Computed values

When NbSTe in P-6m2 (P-6m2 order with 5% unlike pairs) is calculated with DFT-LDA (remark: doubtful: it includes the strain energy of another functional's geometry), the energy difference ΔE with respect to the P-6m2 arrangement having 30% dissimilar-atom pairs is 3.205 meV atom⁻¹.

When WSSe in P-6m2, No. 187 (P-6m2 order with 5% unlike pairs) is calculated with HSE (remark: doubtful: it includes the strain energy of another functional's geometry), the energy difference ΔE with respect to the P-6m2 arrangement having 30% dissimilar-atom pairs is -1.606 meV atom⁻¹.